r2SCAN with a full core hole run on amorphous InGaZnO_x (In/Ga/Zn molar ratio 1/4/1), O atom (neighbours Ga at 1.85 Å (which has 5 O), Ga at 1.87 Å (5 O), Ga at 1.99 Å (5 O)), quenched, defect-free, sample ID 5, 1 eV broadening applied, energy calibrant: measured ZnO peak (remark: such values missed their lab check; a learned potential made the glass) finished: leading-edge position of the O K-edge XAS at σ_abs = 0.25 Mb = 532.73 eV, spectral centroid E_c of the oxygen K-edge absorption in the range 528 to 548 eV = 538.81 eV, O K-edge XANES peak energy (peak 1 of 3) = 534.7 eV, O K-edge absorption peak energy (2nd of 3 peaks) = 538.1 eV, energy of the 3rd of 3 peaks in the O K-edge XAS spectrum = 540.2 eV
r2SCAN with half a core hole run on amorphous InGaZnO_x (In/Ga/Zn molar ratio 2/3/1), O atom (neighbours Ga at 1.86 Å (which has 4 O), Ga at 1.91 Å (4 O), In at 2.13 Å (5 O)), lower-energy rearrangement of defect-free quenched sample 7, with a broadening of 1 eV, photon energies calibrated to the peak measured for ZnO (remark: such values missed their lab check; a learned potential made the glass) finished: leading-edge position of the O K-edge XAS at σ_abs = 0.25 Mb = 532.59 eV, spectral centroid E_c of the oxygen K-edge absorption in the range 528 to 548 eV = 538.85 eV, O K-edge XANES peak energy (peak 1 of 2) = 537.1 eV, O K-edge absorption peak energy (2nd of 2 peaks) = 546.7 eV